Calculated properties

Q: What does PBEsol ΔSCF on r2SCAN+rVV10 geometries give for a surface Cu atom (bonded to 9 Cu, and to Br of the adsorbate; level with the adsorbate-free surface's top heavy atom; one of 5 alike) beside reacted SiBr4 (split into Br3Si (on Cu) and Br (on Cu)) on pristine copper (111) substrate (coverage 1.14 per nm²) (remark: its lab check passed, but had no case like this; other products may be lower)?
A: The BE(Cu 2p3/2) relative to the Fermi edge with single-line experimental calibration is 932.62 eV and the ΔBE(Cu 2p3/2) vs. the substrate peak is -0.19 eV.